HSE06 on r2SCAN geometries run on amorphous In-Zn mixed oxide with a molar In-to-Zn ratio of 1:1, O atom (bonded to 4 Zn; 2.72 Å from the defect) at interstitial H (charge -1; as H on metal; nearest metals Zn at 1.6 Å, In at 1.9 Å, Zn at 2.2 Å, In at 3.2 Å and In at 3.2 Å) (remark: such values missed their lab check; a learned potential made the glass; usually not the lowest form at this charge) finished: C_Q (e²qQ/h) of ¹⁷O = 2.86 MHz
PBEsol run on ZnS (space group F-43m, No. 216), [100] tensile deformation with full transverse and shear relaxation (remark: past the first instability in r2SCAN) finished: true axial stress σ_t under 47.5% tensile strain = 30.2 GPa, true axial stress σ_t under 50% tensile strain = 30.0 GPa, true axial stress σ_t under 52.5% tensile strain = 29.0 GPa